DFT results

compound	space group	theory	result
Y2Ru2In3	C2/m	DFT-r2SCAN	permittivity at 633 nm (ε1) 1.6; permittivity at 633 nm (ε2) 15
K3Tl3PbBr8	R-3m	DFT-r2SCAN	r2SCAN gap without the coupling 3.75 eV